Simulation summary

Compound  Space group  System  Method  Seebeck coefficient (1e+18 cm⁻³ doping, 900 K) [uV/K]  Seebeck coefficient (1e+19 cm⁻³ doping, 900 K) [uV/K]  Seebeck coefficient (1e+20 cm⁻³ doping, 900 K) [uV/K]  Seebeck coefficient (1e+21 cm⁻³ doping, 900 K) [uV/K]
Ba2BN2F  Pnma  CB electrons  HSE06+SOC  -716  -518  -323  -142